Simulation summary

the intermediate in the aqueous cleavage of the Si-C bond of Si(OSiH3)(OH)2-CH3 (a cluster model of a low-k organosilicate) by F⁻ with NH4⁺, 3 further explicit waters, etchant at 1 mol/L, its parts already together, associative path; at this point: adduct by B3LYP-D4/C-PCM → Si–C(leaving group) distance 1.875 Å, new Si–F bond length 1.776 Å, angle between the newly bound group and the leaving group at the reaction center 93 deg
third transition state in the aqueous cleavage of the Si-C bond of Si(OH)F2-CH3 (a cluster model of a low-k organosilicate) by F⁻ with NH4⁺, 3 further explicit waters, etchant at 1 mol/L, its parts already together, associative path; at this point: 2 H transfers by B3LYP-D4/C-PCM → Si–C(leaving group) distance 1.928 Å, imaginary-mode frequency νi (magnitude) 290 1/cm